BaPbSn2F8 in #12; GLLB-SC; calculated band gap 6.38 eV
YSc3Al2N6 in #156, neutral vacant Sc site (site 2 of 3), 48-atom supercell, elemental reference states; MACE-MPA-0 (machine-learned potential); formation energy 7.57 eV